DFT results

Formula  System  Method  Remark  ¹⁷O quadrupolar coupling constant C_Q [MHz]
InGaZnO4 with an amorphous structure  O atom (bonded to 2 In and 1 Ga at 1.84 to 2.12 Å), quenched, defect-free, sample ID 8  r2SCAN with semicore states  such values missed their lab check; a learned potential made the glass  5.42